First-principles data

r²SCAN-D4//ωB97X-D3(BJ) run on gaseous IrClBr, name: bromochloroiridium (remark: not checked against measurements; a ground state's spin is unsure) finished: adiabatic IE = 9.54 eV
ωB97M-V//ωB97X-D3(BJ) run on gaseous F, name: fluorine atom (remark: not checked against measurements) finished: adiabatic IE = 17.43 eV
r²SCAN-D4//ωB97X-D3(BJ) run on gaseous HCHO, name: formaldehyde finished: adiabatic IE = 10.58 eV
PBE0-D3(BJ)//ωB97X-D3(BJ) run on gaseous GaEtCl2, name: dichloro(ethyl)gallium (remark: not checked against measurements) finished: adiabatic IE = 9.54 eV, adiabatic electron affinity = 1.16 eV, vertical photodetachment energy of the anion = 2.31 eV
r²SCAN-D4//ωB97X-D3(BJ) run on gaseous GeH3F, name: fluorogermane (remark: not checked against measurements) finished: adiabatic ionization energy (rearranged cation) = 10.16 eV
r²SCAN-D4//ωB97X-D3(BJ) run on gaseous GaI3, name: gallium triiodide (remark: not checked against measurements) finished: adiabatic IE = 9.17 eV, adiabatic electron affinity = 2.25 eV
r²SCAN-D4//ωB97X-D3(BJ) run on gaseous GaCl2(NC4H8), name: dichloro(pyrrolidino)gallium (remark: not checked against measurements) finished: adiabatic IE = 7.81 eV, adiabatic electron affinity = 1.34 eV, vertical photodetachment energy of the anion = 2.32 eV
CCSD(T)//ωB97X-D3(BJ) run on gaseous NiCl, name: nickel monochloride (remark: not checked against measurements) finished: adiabatic IE = 9.17 eV
ωB97M-V//ωB97X-D3(BJ) run on gaseous Mo(EtCp), name: (ethylcyclopentadienyl)molybdenum (remark: not checked against measurements) finished: adiabatic ionization energy (rearranged cation) = 5.49 eV, EA_v = 0.76 eV, adiabatic electron affinity = 0.96 eV, vertical photodetachment energy of the anion = 0.99 eV
PBE0-D3(BJ)//ωB97X-D3(BJ) run on gaseous CFBrI, name: bromofluoroiodomethyl radical finished: adiabatic IE = 7.85 eV
ωB97M-V//ωB97X-D3(BJ) run on gaseous SbCl(SMe), name: chloro(methanethiolato)antimony (remark: not checked against measurements) finished: adiabatic IE = 7.50 eV
CCSD(T)//ωB97X-D3(BJ) run on gaseous AsMe, name: methylarsenic finished: adiabatic IE = 8.62 eV
ωB97M-V//ωB97X-D3(BJ) run on gaseous WF4(NEt2), name: (diethylamido)tetrafluorotungsten (remark: not checked against measurements) finished: adiabatic IE = 7.70 eV
B2GP-PLYP-D3(BJ)//ωB97X-D3(BJ) run on gaseous PCl2Br, name: bromodichlorophosphine (remark: not checked against measurements) finished: adiabatic IE = 9.53 eV, adiabatic electron affinity = 1.50 eV, vertical photodetachment energy of the anion = 3.69 eV
PBE0-D3(BJ)//ωB97X-D3(BJ) run on gaseous Ru(OH)2, name: dihydroxoruthenium (remark: not checked against measurements; a ground state's spin is unsure) finished: adiabatic IE = 8.61 eV
r²SCAN-D4//ωB97X-D3(BJ) run on gaseous CrO3, name: chromium trioxide (remark: the double hybrid and the other functionals disagree) finished: adiabatic IE = 11.25 eV